DFT results

tetragonal Ca$_{2}$MgAg$_{4}$Al$_{3}$ in P$\bar{4}$m2 by PBEsol -> density of states within about 0.4 eV of the Fermi level 0.485 states/eV per atom
cubic Mn$_{2}$GeS$_{4}$ in Fd$\bar{3}$m, neutral S monovacancy, 28 atoms/cell by PBEsol (remark: doubtful) -> density of states within about 0.4 eV of the Fermi level 0.644 states/eV per atom, spin polarisation near the Fermi level -21.83 %, net spin moment of the cell 13.67 μB, largest spin moment on one atom 3.479 μB
MnP-type WP, Bi substituting for P, 1 in every 16 substituted by HSE06 -> density of states within about 0.4 eV of the Fermi level 0.348 states/eV per atom
tetragonal Pt$_{2}$Al in I4/mmm, neutral O at an interstitial site, 27 atoms/cell by rMS-RPBEl -> density of states within about 0.4 eV of the Fermi level 0.351 states/eV per atom
Ca2Pd3Si in R-3m, Ge substituting for Si, 12.5% Ge by r2SCAN -> density of states within about 0.4 eV of the Fermi level 0.338 states/eV per atom
orthorhombic Cu$_{10}$Hg$_{4}$AlGa in Cmmm by HSE06 -> density of states within about 0.4 eV of the Fermi level 0.203 states/eV per atom
triclinic AgZnGaSe$_{3}$ in P1 by LDA -> density of states within about 0.4 eV of the Fermi level 0.066 states/eV per atom
MoNi3 in P63/mmc, Co substituting for Mo, 1 in 6 by optPBE-vdW -> density of states within about 0.4 eV of the Fermi level 1.016 states/eV per atom, spin polarisation near the Fermi level -12.88 %, net spin moment of the cell 2.744 μB, largest spin moment on one atom 1.710 μB
BaSrPd2Ga2 in P-3m1, neutral Ga vacancy, 24-atom cell by HSE06 -> density of states within about 0.4 eV of the Fermi level 0.544 states/eV per atom
tetragonal LaZnAl$_{2}$Si in I4mm by optB88-vdW -> density of states within about 0.4 eV of the Fermi level 0.456 states/eV per atom
tetragonal CoNi$_{2}$Zn in I4/mmm, neutral Zn-on-Ni antisite, 32 atoms/cell by r2SCAN -> density of states within about 0.4 eV of the Fermi level 0.717 states/eV per atom, spin polarisation near the Fermi level -58.89 %, net spin moment of the cell 20.44 μB, largest spin moment on one atom 1.911 μB
L10 VRh, W substituting for vanadium, 1 in every 16 substituted by SOGGA -> density of states within about 0.4 eV of the Fermi level 1.063 states/eV per atom
Pt2CuAl in I4/mmm, Ga substituting for Al, 1 in 8 by HSE06 -> density of states within about 0.4 eV of the Fermi level 0.196 states/eV per atom
orthorhombic Ba$_{2}$Pd$_{4}$SbBi$_{3}$ in C222, Pb substituting for Bi (4-fold site), 1 in every 9 substituted by HSE06 -> density of states within about 0.4 eV of the Fermi level 0.434 states/eV per atom
rhombohedral PtAl$_{4}$Si in R$\bar{3}$m, neutral Al-on-Si antisite, 24 atoms/cell by r2SCAN (remark: doubtful) -> density of states within about 0.4 eV of the Fermi level 0.314 states/eV per atom
rhombohedral Ti$_{8}$C$_{5}$ in R$\bar{3}$m, Gd substituting for Ti (3-fold site), 1 in every 16 substituted by r2SCAN -> density of states within about 0.4 eV of the Fermi level 0.515 states/eV per atom, spin polarisation near the Fermi level -2.05 %, net spin moment of the cell 7.608 μB, largest spin moment on one atom 7.055 μB